Relaxed structures from a DFT study of Cl at the Σ9 (221)[1-10] symmetric tilt grain boundary in bcc W

They can include metastable forms and reference structures, such as a clean host or a free molecule. Learned potentials proposed many of the starting structures, and made any amorphous part.

A slab (ClW148), relaxed in r2SCAN with the first 21 atoms held:
149
Lattice="11.2041 -6.7224 0 2.2408 6.7224 0 0 0 38.45" pbc="T T F"
W 12.135 0.045 17.846
W 3.333 0.087 17.829
W 10.001 1.436 18.449
W 5.567 1.406 18.485
W 1.035 1.242 18.561
W 9.951 -3.811 18.805
W 7.915 3.011 18.934
W 3.298 2.985 18.987
W 7.59 -1.7 19.504
W 4.804 -1.333 19.755
W 4.493 5.34 19.76
W 1.932 5.364 19.775
W 10.347 -1.648 20.003
W 5.712 3.011 20.547
W 1.056 2.975 20.565
W 7.99 -3.815 20.746
W 3.447 1.26 20.946
W 10.169 -5.329 21.072
W 7.964 1.414 21.062
W 1.169 0.076 21.694
W 5.792 0.073 21.661
W 1.036 0.881 6.504
W 5.516 0.884 6.5
W 10.002 0.884 6.494
W 10.002 -4.416 6.94
W 3.276 2.309 6.943
W 7.759 2.307 6.937
W 7.758 -2.925 7.416
W 12.241 -2.926 7.422
W 5.514 3.797 7.421
W 5.514 -1.459 7.867
W 10 -1.458 7.864
W 3.274 5.261 7.872
W 3.275 0.007 8.295
W 7.758 0.008 8.289
W 12.24 0.005 8.293
W 1.035 1.517 8.916
W 5.514 1.52 8.912
W 9.998 1.518 8.907
W 10.001 -3.722 9.435
W 3.275 3.001 9.441
W 7.757 3.003 9.432
W 7.759 -2.221 9.946
W 12.24 -2.224 9.959
W 5.513 4.502 9.957
W 5.514 -0.733 10.476
W 10.003 -0.737 10.473
W 3.276 5.986 10.486
W 10.001 -5.958 11.014
W 3.272 0.768 11.023
W 7.757 0.769 11.007
W 7.761 -4.46 11.562
W 1.038 2.26 11.58
W 5.514 2.267 11.573
W 5.514 -2.958 12.079
W 10.003 -2.967 12.087
W 3.275 3.757 12.104
W 3.272 -1.465 12.612
W 7.761 -1.462 12.592
W 12.242 -1.474 12.616
W 5.513 0.031 13.131
W 10.004 0.022 13.123
W 1.032 0.018 13.15
W 10.003 -5.216 13.664
W 3.273 1.513 13.682
W 7.755 1.525 13.653
W 7.76 -3.716 14.171
W 1.037 3.003 14.216
W 5.517 3.02 14.21
W 5.52 -2.213 14.691
W 10 -2.23 14.713
W 3.275 4.488 14.733
W 12.229 -0.764 15.246
W 3.275 -0.743 15.237
W 7.764 -0.725 15.194
W 9.994 0.774 15.737
W 1.032 0.766 15.789
W 5.522 0.804 15.758
W 10.006 -4.492 16.255
W 3.277 2.277 16.312
W 7.762 2.277 16.271
W 7.767 -2.975 16.823
W 12.218 -2.994 16.982
W 5.532 3.773 16.986
W 5.568 -1.461 17.241
W 9.941 -1.487 17.325
W 3.254 5.229 17.32
W 7.78 0.114 17.778
W 10.209 0.098 21.805
W 3.484 -1.486 22.21
W 8.003 -1.484 22.207
W 12.389 -1.495 22.284
W 3.457 3.743 22.514
W 5.73 -2.975 22.587
W 10.187 -2.991 22.704
W 1.235 2.257 23.237
W 5.703 2.263 23.205
W 7.953 -4.474 23.31
W 3.476 0.781 23.726
W 10.205 -5.95 23.808
W 7.952 0.783 23.778
W 5.72 -0.744 24.269
W 10.191 -0.737 24.347
W 3.474 5.965 24.287
W 7.959 -2.214 24.821
W 12.431 -2.235 24.83
W 5.712 4.489 24.782
W 3.472 3.01 25.294
W 7.95 3.014 25.313
W 10.199 -3.712 25.362
W 5.711 1.523 25.836
W 1.239 1.52 25.86
W 10.196 1.516 25.898
W 3.475 0.021 26.356
W 7.947 0.021 26.391
W 12.444 0.018 26.411
W 5.711 -1.472 26.887
W 3.475 5.242 26.891
W 10.196 -1.485 26.969
W 5.71 3.749 27.438
W 7.949 -2.972 27.483
W 12.442 -2.976 27.481
W 10.197 -4.473 28.009
W 3.477 2.251 27.97
W 7.947 2.252 27.978
W 1.238 0.754 28.502
W 5.716 0.76 28.498
W 10.178 0.763 28.52
W 3.475 -0.728 29.013
W 7.955 -0.737 29.05
W 12.43 -0.727 29.067
W 5.7 -2.22 29.544
W 3.481 4.506 29.548
W 10.195 -2.23 29.66
W 7.959 -3.727 30.13
W 1.24 3.023 30.138
W 5.698 2.99 30.143
W 10.203 -5.204 30.526
W 3.477 1.534 30.588
W 7.957 1.537 30.595
W 1.209 0.06 31.039
W 5.723 0.065 31.041
W 10.187 0.075 31.111
W 3.47 -1.404 31.506
W 7.854 -1.422 31.501
W 12.546 -1.438 31.582
W 5.691 -2.867 31.953
W 3.513 3.858 31.971
Cl 10.828 -0.93 33.28
